MgSn<sub>2</sub>F<sub>6</sub> (space group #146) / rev-vdW-DF2 / density 4.21 g/cm³ / energy above competing phases 82 meV/atom
BaCu<sub>3</sub>O<sub>4</sub> (space group #123) / r²SCAN / density 5.44 g/cm³ / energy above competing phases 23 meV/atom / cohesive energy 4.43 eV/atom / states at Fermi level 0.20 per eV per atom
ThNiSn (space group #62) / r²SCAN / density 10.35 g/cm³ / energy above competing phases 145 meV/atom / cohesive energy 5.21 eV/atom / states at Fermi level 0.36 per eV per atom
Ni<sub>4</sub>O<sub>5</sub> (space group #87) / r2SCAN+U / density 6.11 g/cm³ / states at Fermi level 0.26 per eV per atom
Sr2Ni3O8 (space group C2/m) / r2SCAN+rVV10 / density 5.15 g/cm³ / energy above competing phases 85 meV/atom / cohesive energy 4.87 eV/atom
Sr<sub>2</sub>NiSbO<sub>6</sub> (space group #87) / r2SCAN+U / density 6.17 g/cm³ / energy above competing phases 37 meV/atom
CaYRh<sub>2</sub>O<sub>6</sub> (space group #38) / r²SCAN / density 6.46 g/cm³ / energy above competing phases 11 meV/atom / cohesive energy 5.59 eV/atom
LiCa<sub>3</sub> (space group #166) / r2SCAN+rVV10 / density 1.40 g/cm³ / cohesive energy 2.02 eV/atom / states at Fermi level 1.032 per eV per atom
NaRh<sub>2</sub>B<sub>2</sub> (space group #70), no spin / r²SCAN / density 5.97 g/cm³ / cohesive energy 5.20 eV/atom / states at Fermi level 0.238 per eV per atom
RbWBr<sub>6</sub> (space group #15) / r2SCAN+U+rVV10 / density 5.04 g/cm³ / energy above competing phases 2 meV/atom
WFe<sub>4</sub>NiAl<sub>4</sub> (space group #129) / r²SCAN / density 8.10 g/cm³ / cohesive energy 4.83 eV/atom / states at Fermi level 0.229 per eV per atom
SnBr<sub>2</sub> (space group #62) / r2SCAN+rVV10 / density 4.67 g/cm³ / energy above competing phases 26 meV/atom / cohesive energy 2.95 eV/atom; vs experimental value: density 4.92 g/cm³, cohesive energy 193 kcal/mol (298 K)
Ba<sub>2</sub>BiInSe<sub>5</sub> (space group #36) / r²SCAN / density 5.90 g/cm³ / energy above competing phases -34 meV/atom / cohesive energy 3.82 eV/atom; vs experimental value: density 6.049 g/cm³ (single crystal, 293 K, X-ray density, single-crystal X-ray diffraction)
Pr2CoCrO6 (space group P21/c) / r²SCAN / density 7.19 g/cm³ / energy above competing phases -7 meV/atom
Ca2CrSbO6 (space group P-31c) / r2SCAN+U / density 4.65 g/cm³ / energy above competing phases 38 meV/atom
LiBa2AlGe2 (space group P-4m2) / PBE / density 4.64 g/cm³ / energy above competing phases -34 meV/atom / cohesive energy 3.24 eV/atom / states at Fermi level 0.13 per eV per atom
NaRh<sub>6</sub>Ge<sub>4</sub> (space group #187) / PBEsol / density 9.33 g/cm³ / states at Fermi level 0.60 per eV per atom
CIF<sub>3</sub> (space group #64) / r2SCAN+rVV10 / density 3.32 g/cm³ / energy above competing phases 191 meV/atom / cohesive energy 3.70 eV/atom
CuFeVO<sub>5</sub> (space group #2) / r²SCAN / density 4.26 g/cm³ / energy above competing phases 30 meV/atom / cohesive energy 5.22 eV/atom
KCu<sub>4</sub>Se<sub>3</sub> (space group #123) / r²SCAN / density 5.67 g/cm³ / energy above competing phases 13 meV/atom / cohesive energy 3.45 eV/atom / states at Fermi level 0.37 per eV per atom
La<sub>2</sub>Y<sub>4</sub>O<sub>9</sub> (space group #12) / PBE / density 5.73 g/cm³ / energy above competing phases 47 meV/atom / cohesive energy 7.03 eV/atom
KAg3S2 (space group P-3m1) / r²SCAN / density 4.31 g/cm³ / cohesive energy 3.04 eV/atom
CaVF<sub>5</sub> (space group #15) / PBE / density 2.95 g/cm³ / energy above competing phases -1 meV/atom / cohesive energy 5.19 eV/atom
AgI (space group #156) / r2SCAN+D4 / density 6.60 g/cm³ / energy above competing phases 35 meV/atom; vs experimental value: AgI (phase not stated): density 5.71 g/cm³ (298 K)